Simulation summary

Ru2Ba5O9I2 (P6_3mc, #186), (10-13) face
functional: r2SCAN+rVV10
remark: may be polar
surface formation energy: 0.8 J/m2

AlMn6Si (P4/mmm, #123), (110) face
functional: r2SCAN
surface formation energy: 2.1 J/m2